First-principles data

Crystal  Functional  Remark  Energy relative to the R3m structure [meV/atom]
4H-carborundum  TPSS  doubtful: it includes the strain energy of another functional's geometry  -0.76